First-principles data

With CCSD(T)//ωB97X-D3(BJ), we obtain for the gas-phase dissociative electron attachment e⁻ + SiMeBr → SiMe⁻ + Br (remark: not checked against measurements) a thermodynamic threshold energy at 0 K of 2.97 eV.